* titanium diboride [#191], Pt impurity, chemical-potential range limited by precipitation of the pure elements or by vacancies forming spontaneously, without other compounds as competing phases: optB86b-vdW on r2SCAN geometries (remark: the same calculation in r2SCAN missed its lab check; may not be converged with the cell's size; this route is in doubt) activation energy for Ti-vacancy-mediated diffusion at equilibrium under Ti-rich conditions, referenced to the most stable site 11.81 eV, equilibrium Ea for Ti-vacancy-assisted diffusion from the ground-state site, B-rich 6.57 eV
* titanium disilicide [#63], Zr impurity, chemical-potential range limited by precipitation of the pure elements or by vacancies forming spontaneously, without other compounds as competing phases: r²SCAN (remark: this method missed its lab check; this route is in doubt) activation energy for Ti-vacancy-mediated diffusion at equilibrium under Ti-rich conditions, referenced to the most stable site 8.17 eV, equilibrium Ea for Ti-vacancy-assisted diffusion from the ground-state site, Si-rich 6.76 eV